SnSi$_2$ (tin silicide) (I4$_1$/amd) (+0.8% (110) biaxial strain) was studied in PBEsol on HSE06 bands + SOC (remark: doubtful), where its electron mobility at 300 K (mean over directions) equals 1913 cm²/(V s) and its electron mobility at 300 K (in the strained plane, on average) equals 1729 cm²/(V s).
In$_2$S$_3$ (indium sulphide) (Imm2) (+1% uniaxial deformation along [100]) was studied in PBEsol on HSE06 bands + SOC, where its electron mobility at 300 K (mean over directions) equals 168.1 cm²/(V s), its electron mobility at 300 K (along the stress) equals 148.4 cm²/(V s) and its electron mobility at 300 K (across the stress, on average) equals 177.9 cm²/(V s). Experiment gives In2S3 (β, I41/amd) an electron mobility of 17.6 cm²/(V s) (298 K, n-type, highest reported value).
Within PBEsol on HSE06 bands + SOC, YSc$_2$InN$_4$ (yttrium scandium indium nitride) (Pmm2) is found to have an electron mobility at 300 K (mean over directions) of 350.2 cm²/(V s), an electron mobility at 300 K (in the strained plane, on average) of 468.3 cm²/(V s), an electron mobility at 300 K (normal to the strained plane) of 114.0 cm²/(V s), a hole mobility at 300 K (mean over directions) of 121.7 cm²/(V s), a hole mobility at 300 K (in the strained plane, on average) of 80.40 cm²/(V s) and a hole mobility at 300 K (normal to the strained plane) of 204.3 cm²/(V s).
GaAlP$_2$ (gallium aluminum phosphide) (R3m) (under 1.5 GPa) was studied in PBEsol on HSE06 bands + SOC, where its electron mobility at 300 K (mean over directions) equals 337.9 cm²/(V s), its electron mobility at 300 K (in the basal plane) equals 314.7 cm²/(V s), its electron mobility at 300 K (along c) equals 384.1 cm²/(V s), its hole mobility at 300 K (mean over directions) equals 158.6 cm²/(V s), its hole mobility at 300 K (in the basal plane) equals 172.4 cm²/(V s) and its hole mobility at 300 K (along c) equals 130.8 cm²/(V s).